| crystal | symmetry | system | functional | result | experimental value |
|---|---|---|---|---|---|
| CuAl$_2$ (copper dialuminide) | Cmcm | - | DFT (PBEsol) | DOS within ~0.2 eV of E$_F$ 0.342 states/eV per atom; ħω_p (directional average) 9.856 eV; direction-averaged ρλ 6.249 10⁻¹⁶ Ω m² | - |
| ordered Ge$_{0.2}$Sn$_{0.8}$S$_{0.4}$Te$_{0.6}$ | I4mm | - | DFT (r2SCAN) | crystal density 5.697 g/cm3; average nearest-neighbor distance 2.795 angstrom; unit-cell parameter a 4.332 angstrom; lattice constant c 30.89 angstrom; avg. NN distance at the Ge site (5 neighbors) 2.958 angstrom | - |
| La-123 (La-123) | - | - | MACE-MPA-0 (machine-learned potential) | heat of formation -1.94 eV per atom | - |
| ordered Ga$_{0.8}$Al$_{0.2}$As | I$\bar{4}$ | -1.6% biaxial strain in the (001) plane | DFT (PBEsol) | calculated electronic band gap 0.76 eV | Ga0.8Al0.2As (alloy, F-43m): band gap 1.76 eV (film, low temperature, -400 mV bias, photocurrent onset) |